Calculated properties

When the reaction O-Ni(dmamp)* + H2O → O-Ni(OH)* + Hdmamp (co-reactant's ligand exchange; following O-H* + Ni(dmamp)2 → O-Ni(dmamp)* + Hdmamp; the grafted Ni is bonded to one O and one OH of the surface; dmamp = 1-dimethylamino-2-methyl-2-propoxo) on α-cristobalite SiO2(101) with 4.9 single silanols per nm² (1.63 nm² cell) is calculated with r2SCAN+rVV10 (remark: this method missed its lab check on barriers; a lower path may exist; a spin crossing wasn't calculated; its electronic state is in doubt; the reference surface isn't in its lowest form; the reference surface relaxed to a lower form), the E$_{TS}$ − E(separated reactants) is -0.04 eV.
When the reaction Ni(CH2CHCH2)(Cp)* + H* → Ni(CH2CHCH2)* + CpH* on Si-terminated NiSi2(111) precovered with 5.2 H per nm² (1.15 nm² cell) is calculated with harmonic transition-state theory on rev-vdW-DF2 (remark: this method missed its lab check on clean surfaces' barriers; the barrier may be too high, as the path starts above the reactants' lowest state; the barrier may be too low, as DFT didn't follow the whole path; a lower path may have been missed; DFT didn't follow the whole path; may be too fast, as any rise to the separated fragments isn't counted), the log10 of the forward rate constant in site⁻¹ s⁻¹ at 200 °C and unit coverages is 2.2, the log10 of the forward rate constant in site⁻¹ s⁻¹ at 300 °C and unit coverages is 4.2 and the log10 of the forward rate constant in site⁻¹ s⁻¹ at 400 °C and unit coverages is 5.6.
When Bi on Se's site in γ-InSe [R3m] (on the 3a site with 3 In neighbours at a mean 2.65 Å) is calculated with DD-RSH-CAM (remark: this charge state isn't settled), the minimum Bi–In interatomic distance in charge state 0 is 2.83 angstrom and the displacement of Bi from the lattice site in charge state 0 is 0.41 angstrom.
We ran rev-vdW-DF2 on the band of the O-H stretch of OH bonded to three La (3 modes per cell) at the reacting site after the step O-H* + MoO2Cl2 → O-MoO2Cl* + HCl on hydroxylated (0001) surface of hexagonal La$_{2}$O$_{3}$ with 10.0 OH groups per square nanometer (1.2 nm² cell) (remark: one of several forms of this termination; the product may have lower forms) and found that its average length of the bonds undergoing the stretching vibration is 0.973 angstrom.
We ran r2SCAN on a Zn atom (bonded to 4 O; 3.00 Å from the defect) at an O vacancy holding two H (charge 0; as two H on metals; the missing O was bonded to 3 In; nearest metals In at 2.0 Å, In at 2.1 Å, In at 2.2 Å, In at 3.3 Å and Zn at 3.3 Å) in amorphous indium zinc oxide with an atomic In:Zn ratio of 5:1 (remark: such values missed their lab check; a learned potential made the glass) and found that its ⁶⁷Zn quadrupole coupling constant (C_Q) is -12.8 MHz and its EFG asymmetry parameter η is 0.76.
We ran optB88-vdW//rev-vdW-DF2 on SiCl2 adsorbed on Si-terminated Mo3Si(110) precovered with 4.4 Cl per nm² (1.35 nm² cell) (remark: the same calculation in rev-vdW-DF2 missed its lab check on clean surfaces) and found that its adsorption energy E$_{ads}$ (negative = bound) is -2.51 eV and its change in adsorbate binding energy from the clean surface (positive = weakened, negative = strengthened) is -0.18 eV.
When a Ga atom (bonded to 4 O; 3.71 Å from the defect) at an O vacancy (charge +2; the missing O was bonded to 3 Ga; nearest metals Ga at 2.4 Å, Ga at 2.5 Å, Ga at 2.7 Å, Ga at 3.1 Å and Ga at 3.7 Å) in amorphous Ga2O3 is calculated with r2SCAN (remark: such values missed their lab check; a learned potential made the glass; includes a lasting rearrangement of the glass), the ⁷¹Ga C_Q is -23.4 MHz and the EFG asymmetry parameter η is 0.10.
We ran r2SCAN on HSE06 geometries on a P$_{In}$-Mg$_{In}$ pair in zinc-blende InP [No. 216] (charge 0, spin 1/2, about C1 symmetry, nucleus: In with 4 P at 2.54 to 2.61 Å, 6.46 Å from the atom with the most spin) (remark: the isotropic part lacks core polarization; in a test radical the isotropic part was over 25% off the all-electron value) and found that its ¹¹⁵In isotropic hyperfine constant is 142 MHz and its ¹¹⁵In dipolar hyperfine coupling T (A∥ = A$_{iso}$ + 2T) is 6.68 MHz.
We ran r2SCAN molecular dynamics on the recoil ejection of F from the surface of initially bare Mo(110), then modified (added F: 14.3 per nm²) (kick along the outward normal to the F atom, which has 2 F-Mo bonds to the surface and is outermost, 0.84 nm² cell at 0 K, one trajectory after a recoil of 5.598 eV) and found that its kinetic energy of the fluorine atom's motion normal to the surface at 7.41 fs into the trajectory is 4.41 eV, its kinetic energy of the fluorine atom's motion normal to the surface at 16.27 fs into the trajectory is 2.79 eV, its kinetic energy of the fluorine atom's motion normal to the surface at 25.51 fs into the trajectory is 1.78 eV, its kinetic energy of the fluorine atom's motion normal to the surface at 39.66 fs into the trajectory is 1.14 eV and its kinetic energy of the fluorine atom's motion normal to the surface at 56.27 fs into the trajectory is 0.93 eV.
We ran rev-vdW-DF2 on the reaction Ti(cyclo[CCHCHCHCHCH])* → Ti* + cyclo[CCHCHCHCHCH]* on Si/Ti-terminated C54-TiSi2(131) (axes a < b < c) (remark: this method puts whole depositions too far uphill) and found that its reaction energy E$_{rxn}$, non-interacting separate adsorbates is 0.74 eV.
When an ordered monolayer of the carboxylic acid C9H18O2 (R-COOH → RCOO* + ½ H2, R = octyl) on bare Cu(110) surface (4.46 molecules per nm², 2 per cell) is calculated with rev-vdW-DF2 (remark: not checked against measurements; a thicker slab binds a little more weakly), the per-molecule reaction energy ΔE$_{r}$ (from the uncoated surface and gaseous reactant, ΔE$_{r}$ < 0 favorable) is -1.75 eV and the area-normalised energy of reaction between the uncoated substrate and the vapour (negative when exothermic) is -7.8 eV/nm².
When a H$_{i}$-Ge$_{Si}$ pair in 4H-SiC [No. 186] (on the quasi-cubic site of Si, net spin 0 μB at charge +1 and 1 μB at charge 0, in a metastable form at charge +1) is calculated with r2SCAN (remark: a lower electronic state was found; one charge is never the lowest (negative U); one vibration describes it poorly; such values missed their lab check), the dimensionless Huang–Rhys coupling constant S for the defect relaxing in charge state +1 from its charge 0 geometry is 17, the effective vibrational energy ħΩ of the charge +1 state along the +1/0 configuration coordinate is 141 meV and the effective vibrational energy ħΩ of the charge 0 state along the +1/0 configuration coordinate is 70 meV.
When a Cl$_{O}$-Al$_{Zr}$ pair in monoclinic ZrO$_{2}$ [No. 14] (charge -1, spin 1/2, on the O site with 3 Zr at a mean 2.09 Å, about C1 symmetry, nucleus: Zr with 7 O at 2.07 to 2.27 Å, 3.19 Å from the atom with the most spin) is calculated with r2SCAN on HSE06 geometries, the N↑ − N↓ in the atom's Voronoi cell is 0.170 electrons.
When an O atom (bonded to 3 In and 1 Zn at 2.05 to 2.34 Å) in amorphous In-Zn oxide (In:Zn = 2:1) (defect-free, quenched sample 8) is calculated with HSE06 on r2SCAN geometries (remark: such values missed their lab check; a learned potential made the glass), the oxygen-17 quadrupolar coupling C_Q is -3.78 MHz.
We ran r2SCAN on a free-standing (100) slab, 1.83 nm thick, of Al$_{2}$Sc [No. 227] (19 atomic layers, both faces Al-terminated, 300 K, current along the less conductive in-plane <110> axis, by projection on atomic spheres) and found that its proportion of the total ballistic conductance G$_{bal}$ in atomic plane 1 from the top (a plane of aluminum) is 3.5 %, its proportion of the total ballistic conductance G$_{bal}$ in atomic plane 2 from the top (a plane of scandium) is 13.0 %, its proportion of the total ballistic conductance G$_{bal}$ in atomic plane 3 from the top (a plane of aluminum) is 1.9 %, its proportion of the total ballistic conductance G$_{bal}$ in atomic plane 4 from the top (a plane of scandium) is 10.3 %, its proportion of the total ballistic conductance G$_{bal}$ in atomic plane 5 from the top (a plane of aluminum) is 2.0 % and its proportion of the total ballistic conductance G$_{bal}$ in atomic plane 6 from the top (a plane of scandium) is 9.5 %.
When a Zn atom (neighbours O at 1.95, 1.96, 2.01 and 2.06 Å; nearest metal Zn at 3.00 Å) in amorphous indium gallium zinc oxide with an atomic ratio of In:Ga:Zn = 1:2:1 (defect-free, quenched sample 8) is calculated with r2SCAN ΔSCF (remark: not checked against measurements; a learned potential made the glass), the Zn 2p core-level binding energy shift relative to the Zn average in the defect-free film is 0.19 eV.